First-principles data

2nd intermediate of Ge-Si scission in SiGe wet etching (etchant HF, water solvent, cluster model GeH(OH)2-SiH3), 3 further explicit waters, etchant at 1 mol/L, associative path; at this point: with the bond broken and a new group on the center by ωB97M-V/SMD//B3LYP-D4 => central Ge atomic charge (IAO) 1.57 e, IAO charge q(Si) of the leaving atom -0.19 e, Wiberg bond index (WBI) for the new Ge-F bond 0.61
InP (F-43m) at a substitutional Se doping level of 6.1×10²⁰ cm⁻³ (P-site dopant fraction x = 3.12%), periodic doping, neutral charge state, lattice vectors held at pristine r2SCAN+rVV10 values, SOC off by TASK on r²SCAN geometries (remark: not checked against measurements) => folding-corrected band slope dE/dk at the Fermi surface relative to the undoped band's 0.99, spectral weight of the unfolded band at the Fermi surface 98 %, proportion of the band's wavefunction weight on Se sites at E = EF 1.8 %, percentage contribution of the replaced atom to the undoped band at the Fermi level 1.4 %
a bilayer of WSSe (S-W-Se from the bottom) on WSSe (Se-W-S from the bottom) in AbA BcB stacking, sites lettered from the bottom, anions in capitals by HSE06 on r²SCAN+rVV10 geometries (remark: not checked against measurements) => VBM at Γ relative to the vacuum level above -4.971 eV, projected weight of the highest-energy valence band state on layer 1 from the bottom 48 %, projected weight of the highest-energy valence band state on layer 2 from the bottom 52 %, E_CBM(K) − E_vac (top side) -3.320 eV, fraction of the CBM state localized on layer 1 from the bottom 100 %, fraction of the CBM state localized on layer 2 from the bottom 0.00 %
alpha-quartz SiO2 (space group P3221), C on O's site next to C on O's site, charge +1, spin 1/2, about C1 symmetry, nucleus: C with 1 C at 1.30 Å and 2 Si at 1.82 to 1.88 Å, part of the defect, 1.3 Å from the atom with the most spin by DD-PBE0 on HSE06 geometries (remark: this charge is never the stable one) => ¹³C isotropic hyperfine parameter a_iso -16.9 MHz, ¹³C anisotropic hyperfine parameter b (A∥ = a + 2b) 25.1 MHz, net spin within the atom's Voronoi cell 0.220 electrons